| formula | space group | case | functional | remark | result |
|---|---|---|---|---|---|
| α-cristobalite SiO2(101) with 4.9 single silanols per nm² | - | band of the Al-O stretch of O bonded to two Al and C (mixed with the rock of CH3 bonded to C; skeletal bend at Al bonded to C and three O; one mode per cell) at the reacting site after the step O-SiMe3* + [AlMe2(OiPr)]2 → O-Al2Me3(OiPr)2* + SiMe4 (earlier: SiMe3(NMe2) binds at O-H and loses NMe2 as HNMe2), 1.6 nm² cell | r²SCAN+rVV10 | such values missed their lab check in r2SCAN+rVV10; the product may have lower forms | harmonic frequency 484 cm⁻¹; harmonic band position after H → D exchange 426 cm⁻¹ |
| bare Ru(0001) | - | band of the C-O stretch of CO bonded to Ru (mixed with the C-O stretch of CO bonded to W; 2 modes per cell) at the reacting site after the step W(CO)5* → W(CO)4* + CO* (earlier: W(CO)6 dissociates at its bond to CO), 1.0 nm² cell | rev-vdW-DF2 | such values missed their lab check in r2SCAN+rVV10; the product may have lower forms | intensity-weighted band centre (harmonic) 1960 cm⁻¹ |
| 2H-MoS2 | P63/mmc | chlorine-nitrogen pair (Cl_S–N_S), 2H polytype, at the measured lattice, charge 0, C3v symmetry, local vibrational mode: the highest of 3, 2-fold degenerate | DFT (PBEsol) | - | harmonic vibrational frequency 588 cm⁻¹ |
| hydroxylated (0001) face of La2O3 in the hexagonal phase with an areal density of 10.0 OH per nm² | - | band of the bend of OH bonded to two La (mixed with the bend of OH bonded to three La; one mode per cell) at the reacting site after the step O-H* + MoO2Cl2 → O-MoO2Cl* + HCl, lateral cell size 1.2 nm² | DFT (PBEsol) | such values missed their lab check in r2SCAN+rVV10; one of several forms of this termination; the product may have lower forms; less sure, as it couples to atoms that were held | harmonic frequency 517 cm⁻¹ |
| monoclinic HfO2 | P21/c | silicon-silicon pair (Si_Hf–Si_Hf), charge +1, C1 symmetry, local vibrational mode: the highest of 2, mainly a stretch of O-Si | PBEsol at r²SCAN's lattice | its lab check passed, but had no case like this | harmonic vibrational frequency (96-site supercell, single k-point) 906 cm⁻¹ |
| 2H-WSe2 | - | oxygen-oxygen pair (O_Se–O_Se), 2H polytype, at the measured lattice, charge 0, D3h symmetry, local vibrational mode: the 2nd highest of 4, shared by the defect's O and O | DFT (PBEsol) | - | harmonic vibrational frequency 488 cm⁻¹ |
| β-Si3N4(0001) with 6.0 NH2 and 6.0 NH per nm² | - | band of the rock of NH2 bonded to Si (the 2nd highest in wavenumber of 3 such; one mode per cell) at the reacting site after the step N-HfCl(NH2)2* + NH3 → N-Hf(NH2)3* + HCl (earlier: HfCl4 binds at N-H and loses Cl as HCl, then NH3 replaces the grafted group's Cl with NH2, releasing HCl (twice)), 1.5 nm² cell | r²SCAN+rVV10 | such values missed their lab check in r2SCAN+rVV10; the product may have lower forms | harmonic frequency 924 cm⁻¹ |
| Ge(100)-(2×1) surface made up of H–Ge–Ge–SH dimers with all SH groups on one side of the row | - | band of the Ge-S stretch of SH bonded to Ge (2 modes per cell) at the reacting site before the step S-H* + MoO2Cl2 → S-MoO2Cl* + HCl, lateral cell size 1.3 nm² | DFT (PBEsol) | - | intensity-weighted band centre (harmonic) 371 cm⁻¹ |
| GaAs | - | magnesium-sulfur pair (Mg_Ga–S_As), charge 0, C3v symmetry, local vibrational mode: the 2nd highest of 2, 2-fold degenerate | PBEsol at r²SCAN's lattice | - | harmonic vibrational frequency (64-site supercell, single k-point) 318 cm⁻¹ |
| bare Mo(110) | - | gain peak (mostly the N-H stretch of NH bonded to two Mo and N) in the infrared difference spectrum (after less before, reacting groups only, field normal to the surface, 20 cm-1 line width) of the step N2H4 → NHNH2* + H* (N2H4 dissociates at a bond to H), 1.1 nm² cell | r²SCAN+rVV10 | such values missed their lab check in r2SCAN+rVV10; the product may have lower forms | harmonic frequency 3404 cm⁻¹ |
| a-InGaZnO4 terminated by OH at an areal density of 6.9 nm⁻² | - | band of the rock of SiH2 bonded to two O (mixed with the skeletal bend at SiH2 bonded to two O; one mode per cell) at the reacting site after the step O-H* + O-SiH2(NHtBu)* → (O)2SiH2* + tBuNH2 (earlier: SiH2(NHtBu)2 binds at O-H and loses NHtBu as tBuNH2), lateral cell size 1.2 nm² | r²SCAN+rVV10 | such values missed their lab check in r2SCAN+rVV10; one small patch, and a learned potential made the glass; the product may have lower forms | harmonic frequency 690 cm⁻¹ |
| anatase TiO2 | - | magnesium-hydrogen pair (Mg_Ti–H_i), charge -1, C1 but nearly Cs symmetry, local vibrational mode: the 2nd highest of 2, a bend or wag of H across its bond to O | HSE06 at r²SCAN's lattice | - | harmonic vibrational frequency 997 cm⁻¹ |
| α-quartz GeO2 | P3121 | P on Ge's site next to a vacancy of O, charge -1, C1 symmetry, local vibrational mode: the highest of 7, mainly a stretch of O-P | PBEsol at r²SCAN's lattice | its lab check passed, but had no case like this | harmonic vibrational frequency 1181 cm⁻¹ |
| MgO | - | titanium-hydrogen pair (Ti_Mg–H_i), charge -1, C3v symmetry, local vibrational mode: the highest of 2 | HSE06 at r²SCAN's lattice | - | harmonic vibrational frequency 1959 cm⁻¹ |
| hafnon (HfSiO4) | - | lanthanum-phosphorus pair (La_Hf–P_Si), charge 0, C2v symmetry, local vibrational mode: the only one | PBEsol at r²SCAN's lattice | its lab check passed, but had no case like this; may lie within the host's longitudinal optical band | harmonic vibrational frequency 1117 cm⁻¹ |
| otherwise H-terminated Si(110) | - | band of the bend of SiH bonded to Ge and two Si (mixed with the bend of SiH bonded to three Si; 3 modes per cell) beside the reacting site before the step SiH2Cl2(g) → SiHCl2* + H* (at two bonded surface atoms (bare Ge and bare Ge)), lateral cell size 1.3 nm² | rev-vdW-DF2 | - | intensity-weighted band centre (harmonic) 604 cm⁻¹ |
| AlN | - | boron-nitrogen pair (B_Al–N_i), charge -1, Cs symmetry, local vibrational mode: the highest of 3, shared by the defect's N and B | PBEsol at r²SCAN's lattice | - | harmonic vibrational frequency 1183 cm⁻¹ |
| CuAu-I ordered InGaAs2 | P-4m2 | beryllium-vacancy pair (Be_Ga–V_As), In and Ga in alternate (001) planes (the real alloy is mostly random), charge 0, Cs symmetry, local vibrational mode: the 3rd highest of 3 | HSE06 at r²SCAN's lattice | - | harmonic vibrational frequency (64-site supercell, single k-point) 307 cm⁻¹ |
| wurtzite GaN | P63mc | Fe on Ga's site next to P on N's site, charge -1, Cs symmetry, local vibrational mode: the 3rd highest of 3, in a phonon gap | r2SCAN meta-GGA | its lab check passed, but had no case like this | harmonic vibrational frequency 455 cm⁻¹ |
| (1-102)-oriented α-Al2O3 with a hydroxylated surface (4.1 terminal and 4.1 bridging OH sites/nm²) | - | band of the O-H stretch of hydrogen-bonded OH bonded to three Al (the lower in wavenumber of 2 such; one mode per cell) at the reacting site after the step O-H* + HfCl4 → O-HfCl3* + HCl, lateral cell size 1.2 nm² | rev-vdW-DF2 | such values missed their lab check in r2SCAN+rVV10; the product may have lower forms | harmonic frequency 2518 cm⁻¹ |
| 4H-SiC | - | magnesium-silicon pair (Mg_Si–Si_C), 4H polytype, charge +3, Cs symmetry, local vibrational mode: the 2nd highest of 4, mostly of atoms other than the defect's Si, in a phonon gap | PBEsol at r²SCAN's lattice | its lab check passed, but had no case like this | harmonic vibrational frequency 667 cm⁻¹ |
| rhombohedral LaAlO3 | R-3c | nitrogen-vacancy pair (N_O–V_Al), charge +2, C1 symmetry, local vibrational mode: the highest of 3 found about its light atoms | PBEsol at r²SCAN's lattice | its lab check passed, but had no case like this | harmonic vibrational frequency 1229 cm⁻¹ |
| diamond (C) | - | carbon-hydrogen pair (C_i–H_i), charge 0, Cs symmetry, local vibrational mode: the 3rd highest of 7, a bend or wag of H across its bond to C | PBEsol at r²SCAN's lattice | - | harmonic vibrational frequency 1754 cm⁻¹ |
| monoclinic ZrO2 | P21/c | carbon-germanium pair (C_O–Ge_Zr), charge +4, at a 3-fold site of O, C1 symmetry, local vibrational mode: the 3rd highest of 3 | RPBE at r²SCAN's lattice | its lab check passed, but had no case like this | harmonic vibrational frequency 859 cm⁻¹ |